Computed values

DFT-PBEsol run on In2Al2PSb3 (Cm) finished: G_H = 27.10 GPa, isotropic Young's modulus in the Voigt–Reuss–Hill (VRH) scheme = 69.44 GPa, ν_H = 0.281, H_V (empirical estimate) = 4.091 GPa, longitudinal wave velocity of the polycrystalline aggregate = 4.303 km/s
PET-OMat-S (machine-learned potential) run on Fe3CoB4 (Cm, monoclinic) finished: G_H = 129.1 GPa, isotropic Young's modulus in the Voigt–Reuss–Hill (VRH) scheme = 331.2 GPa, highest zone-center phonon frequency of the computed cell = 715.5 cm⁻¹, ν_H = 0.282, longitudinal wave velocity of the polycrystalline aggregate = 7.761 km/s, transverse acoustic velocity v_T in polycrystalline form = 4.273 km/s
MACE-MPA-0 (machine-learned potential) run on Co2NiCu2 (I4mm, tetragonal) finished: G_H = 79.08 GPa, isotropic Young's modulus in the Voigt–Reuss–Hill (VRH) scheme = 205.9 GPa, C11 = 298.5 GPa, C12 = 80.09 GPa, C13 = 135.4 GPa, C33 = 260.1 GPa
MACE-MPA-0 (machine-learned potential) run on Hf2Co3Ge (P63/mmc, hexagonal) finished: G_H = 72.68 GPa, isotropic Young's modulus in the Voigt–Reuss–Hill (VRH) scheme = 191.9 GPa, C11 = 297.9 GPa, C12 = 115.1 GPa, C13 = 118.3 GPa, C33 = 303.0 GPa
PET-MAD-S 1.6 (machine-learned potential) run on Hf3Pd4Si4 (Immm) finished: G_H = 79.87 GPa, isotropic Young's modulus in the Voigt–Reuss–Hill (VRH) scheme = 207.7 GPa, ν_H = 0.300
SevenNet-0 (machine-learned potential) run on SrMg2PtGa (I4mm, tetragonal) finished: G_H = 11.50 GPa, isotropic Young's modulus in the Voigt–Reuss–Hill (VRH) scheme = 31.48 GPa, C11 = 53.63 GPa, C12 = 27.76 GPa, C13 = 35.68 GPa, C33 = 56.02 GPa
PET-MAD-S 1.6 (machine-learned potential) run on CaPd2Au4 (I4/mmm, tetragonal) finished: G_H = 29.66 GPa, isotropic Young's modulus in the Voigt–Reuss–Hill (VRH) scheme = 81.68 GPa, C11 = 142.0 GPa, C12 = 103.5 GPa, C13 = 80.34 GPa, C33 = 182.8 GPa
MACE-MPA-0+D3(BJ) (machine-learned potential) run on BaSb2B2O7 (R32, rhombohedral) finished: G_H = 31.01 GPa, isotropic Young's modulus in the Voigt–Reuss–Hill (VRH) scheme = 82.27 GPa, C11 = 144.1 GPa, C12 = 69.66 GPa, C13 = 49.76 GPa, C33 = 102.5 GPa